Computed values

N(CH3)3-covered Ni(111) (0.85 nm² cell) was studied in RPBE//rev-vdW-DF2 (remark: not checked against measurements), where its average adsorption energy per adsorbate at a coverage of 1.2 nm⁻² (negative if bound) equals 0.00 eV and its average adsorption energy per adsorbate at a coverage of 2.4 nm⁻² (negative if bound) equals 0.31 eV.

an adlayer of COD on Ir(111) (1.61 nm² cell, cod: 1,5-cyclooctadiene) was studied in RPBE//rev-vdW-DF2 (remark: not checked against measurements), where its average adsorption energy per adsorbate at a coverage of 0.6 nm⁻² (negative if bound) equals -0.01 eV, its average adsorption energy per adsorbate at a coverage of 1.2 nm⁻² (negative if bound) equals 0.15 eV, its average adsorption energy per adsorbate at a coverage of 1.9 nm⁻² (negative if bound) equals 0.25 eV, its average adsorption energy per adsorbate at a coverage of 2.5 nm⁻² (negative if bound) equals -0.01 eV and its average adsorption energy per adsorbate at a coverage of 3.1 nm⁻² (negative if bound) equals 0.12 eV.

C6H6-covered Ru(10-15) (1.69 nm² cell) was studied in r²SCAN+rVV10//rev-vdW-DF2 (remark: not checked against measurements), where its average adsorption energy per adsorbate at a coverage of 0.6 nm⁻² (negative if bound) equals -2.88 eV, its average adsorption energy per adsorbate at a coverage of 1.2 nm⁻² (negative if bound) equals -2.84 eV, its average adsorption energy per adsorbate at a coverage of 1.8 nm⁻² (negative if bound) equals -2.76 eV and its average adsorption energy per adsorbate at a coverage of 2.4 nm⁻² (negative if bound) equals -2.71 eV.

Within rev-vdW-DF2, an adlayer of PhEt on Mo(110) (1.12 nm² cell, PhEt: ethylbenzene) (remark: not checked against measurements) is found to have an average adsorption energy per adsorbate at a coverage of 0.9 nm⁻² (negative if bound) of -2.65 eV, an average adsorption energy per adsorbate at a coverage of 1.8 nm⁻² (negative if bound) of -2.56 eV and an average adsorption energy per adsorbate at a coverage of 2.7 nm⁻² (negative if bound) of -2.09 eV.

an adlayer of C6H6 on Si/Ti-terminated C54-TiSi2(131) (axes a < b < c) (1.11 nm² cell) was studied in RPBE//rev-vdW-DF2 (remark: not checked against measurements), where its average adsorption energy per adsorbate at a coverage of 0.9 nm⁻² (negative if bound) equals -0.10 eV, its average adsorption energy per adsorbate at a coverage of 1.8 nm⁻² (negative if bound) equals 0.08 eV and its average adsorption energy per adsorbate at a coverage of 2.7 nm⁻² (negative if bound) equals 0.07 eV.

an adlayer of CH3 on Co/Si-terminated CoSi2(110) (1.21 nm² cell) was studied in rev-vdW-DF2 (remark: not checked against measurements; the surface itself rearranges; at best metastable in rev-vdW-DF2; a forced packing, past saturation), where its average adsorption energy per adsorbate at a coverage of 14.0 nm⁻² (negative if bound) equals -1.16 eV.

Within r²SCAN+rVV10//rev-vdW-DF2, NO-covered Hf/N-terminated HfN(100) (1.03 nm² cell) (remark: not checked against measurements; may be too high, as it was run without spin) is found to have an average adsorption energy per adsorbate at a coverage of 1.0 nm⁻² (negative if bound) of -3.33 eV, an average adsorption energy per adsorbate at a coverage of 1.9 nm⁻² (negative if bound) of -3.32 eV, an average adsorption energy per adsorbate at a coverage of 2.9 nm⁻² (negative if bound) of -3.31 eV, an average adsorption energy per adsorbate at a coverage of 3.9 nm⁻² (negative if bound) of -3.20 eV and an average adsorption energy per adsorbate at a coverage of 4.9 nm⁻² (negative if bound) of -2.99 eV.

an adlayer of chd on Al-terminated RuAl(100) (1.61 nm² cell, chd: 1,3-cyclohexadiene) was studied in optB88-vdW//rev-vdW-DF2 (remark: not checked against measurements; a forced packing, past saturation), where its average adsorption energy per adsorbate at a coverage of 3.1 nm⁻² (negative if bound) equals -1.36 eV, its average adsorption energy per adsorbate at a coverage of 4.3 nm⁻² (negative if bound) equals -0.57 eV, its average adsorption energy per adsorbate at a coverage of 5.0 nm⁻² (negative if bound) equals -0.17 eV and its average adsorption energy per adsorbate at a coverage of 5.6 nm⁻² (negative if bound) equals 0.26 eV.

Within optB88-vdW//rev-vdW-DF2, an adsorbed layer of N(CH3)3 on Al-terminated NiAl(100) (1.0 nm² cell) (remark: not checked against measurements) is found to have an average adsorption energy per adsorbate at a coverage of 1.0 nm⁻² (negative if bound) of -1.25 eV, an average adsorption energy per adsorbate at a coverage of 2.0 nm⁻² (negative if bound) of -1.12 eV and an average adsorption energy per adsorbate at a coverage of 3.0 nm⁻² (negative if bound) of -1.01 eV.

Within RPBE//rev-vdW-DF2, CH3/δ-Ni2Si(100), Ni-terminated surface (lattice constants c > a > b) (1.05 nm² cell) (remark: not checked against measurements; the surface itself rearranges) is found to have an average adsorption energy per adsorbate at a coverage of 11.5 nm⁻² (negative if bound) of -0.79 eV.

Within r²SCAN+rVV10//rev-vdW-DF2, an adsorbed layer of NO on Al-terminated Al3Ti(110) (1.4 nm² cell) (remark: not checked against measurements) is found to have an average adsorption energy per adsorbate at a coverage of 0.7 nm⁻² (negative if bound) of -3.02 eV.

Within RPBE//rev-vdW-DF2, the NO/ScSi(010) adlayer (Sc/Si-terminated substrate, cell axes c < a < b) (1.16 nm² cell) (remark: not checked against measurements; the surface itself rearranges; at best metastable in rev-vdW-DF2; the program warned about an electronic state) is found to have an average adsorption energy per adsorbate at a coverage of 6.9 nm⁻² (negative if bound) of -2.56 eV.

Within optB88-vdW//rev-vdW-DF2, CH3-covered Al/Rh-terminated RhAl(110) (1.01 nm² cell) (remark: not checked against measurements; the surface itself rearranges; a forced packing, past saturation; may be far too high, as forms that rebuild the surface were set aside) is found to have an average adsorption energy per adsorbate at a coverage of 12.9 nm⁻² (negative if bound) of -0.95 eV.

an adlayer of NH3 on Al/Sc-terminated Al3Sc(111) (1.16 nm² cell) was studied in RPBE//rev-vdW-DF2 (remark: not checked against measurements; at best metastable in rev-vdW-DF2; a forced packing, past saturation), where its average adsorption energy per adsorbate at a coverage of 6.0 nm⁻² (negative if bound) equals -0.05 eV.

Within RPBE//rev-vdW-DF2, an adlayer of CH3 on Si/Ti-terminated Ti5Si3(0001) (1.44 nm² cell) (remark: not checked against measurements; the program warned about an electronic state) is found to have an average adsorption energy per adsorbate at a coverage of 6.9 nm⁻² (negative if bound) of -1.55 eV and an average adsorption energy per adsorbate at a coverage of 8.3 nm⁻² (negative if bound) of -1.46 eV.

Within optB88-vdW//rev-vdW-DF2, adsorbed layer of Zn atoms on Rh(111) (1.01 nm² cell) (remark: not checked against measurements) is found to have an average adsorption energy per adsorbate at a coverage of 1.0 nm⁻² (negative if bound) of -1.65 eV, an average adsorption energy per adsorbate at a coverage of 15.9 nm⁻² (negative if bound) of -1.86 eV and an average adsorption energy per adsorbate at a coverage of 18.9 nm⁻² (negative if bound) of -1.55 eV.

NH3/PtSi(011), Si-terminated (axes b < a < c) (1.58 nm² cell) was studied in optB88-vdW//rev-vdW-DF2 (remark: not checked against measurements), where its average adsorption energy per adsorbate at a coverage of 0.6 nm⁻² (negative if bound) equals -1.15 eV, its average adsorption energy per adsorbate at a coverage of 2.5 nm⁻² (negative if bound) equals -0.95 eV, its average adsorption energy per adsorbate at a coverage of 3.8 nm⁻² (negative if bound) equals -0.71 eV and its average adsorption energy per adsorbate at a coverage of 5.1 nm⁻² (negative if bound) equals -0.55 eV.

Within optB88-vdW//rev-vdW-DF2, CH3-covered W(110) (1.14 nm² cell) (remark: lies above a mixture of thinner and denser layers in rev-vdW-DF2) is found to have an average adsorption energy per adsorbate at a coverage of 11.4 nm⁻² (negative if bound) of -1.76 eV.

Within r²SCAN+rVV10//rev-vdW-DF2, an adsorbed layer of CH3 on Al-terminated Al3Ta(110) (1.4 nm² cell) (remark: not checked against measurements; the surface itself rearranges; may be far too high, as forms that rebuild the surface were set aside) is found to have an average adsorption energy per adsorbate at a coverage of 12.9 nm⁻² (negative if bound) of -1.26 eV.

the NO(ads) layer on hex-MoSi2(10-11) (Si-term.) (1.07 nm² cell) was studied in r²SCAN+rVV10//rev-vdW-DF2 (remark: not checked against measurements; the surface itself rearranges; at best metastable in rev-vdW-DF2), where its average adsorption energy per adsorbate at a coverage of 7.5 nm⁻² (negative if bound) equals -2.02 eV and its average adsorption energy per adsorbate at a coverage of 9.4 nm⁻² (negative if bound) equals -1.88 eV.

an adsorbed layer of C6H6 on Si-terminated Mo5Si3(110) (1.01 nm² cell) was studied in rev-vdW-DF2 (remark: not checked against measurements), where its average adsorption energy per adsorbate at a coverage of 1.0 nm⁻² (negative if bound) equals -0.50 eV, its average adsorption energy per adsorbate at a coverage of 2.0 nm⁻² (negative if bound) equals -0.52 eV, its average adsorption energy per adsorbate at a coverage of 3.0 nm⁻² (negative if bound) equals -0.53 eV and its average adsorption energy per adsorbate at a coverage of 4.0 nm⁻² (negative if bound) equals -0.52 eV.

an adlayer of cod on Al-terminated θ-CuAl2(001) (1.46 nm² cell, cod: 1,5-cyclooctadiene) was studied in r²SCAN+rVV10//rev-vdW-DF2 (remark: not checked against measurements), where its average adsorption energy per adsorbate at a coverage of 0.7 nm⁻² (negative if bound) equals -1.48 eV and its average adsorption energy per adsorbate at a coverage of 2.7 nm⁻² (negative if bound) equals -1.61 eV.

the NH3 adlayer on the Si-terminated HfSi(210) surface (b < c < a) (1.07 nm² cell) was studied in RPBE//rev-vdW-DF2 (remark: not checked against measurements), where its average adsorption energy per adsorbate at a coverage of 0.9 nm⁻² (negative if bound) equals -0.89 eV, its average adsorption energy per adsorbate at a coverage of 1.9 nm⁻² (negative if bound) equals -0.83 eV, its average adsorption energy per adsorbate at a coverage of 2.8 nm⁻² (negative if bound) equals -0.76 eV, its average adsorption energy per adsorbate at a coverage of 3.7 nm⁻² (negative if bound) equals -0.71 eV, its average adsorption energy per adsorbate at a coverage of 4.7 nm⁻² (negative if bound) equals -0.52 eV and its average adsorption energy per adsorbate at a coverage of 5.6 nm⁻² (negative if bound) equals -0.40 eV.

Within rev-vdW-DF2, an adlayer of PF3 on Pt(111) (1.29 nm² cell) is found to have an average adsorption energy per adsorbate at a coverage of 5.4 nm⁻² (negative if bound) of -1.52 eV.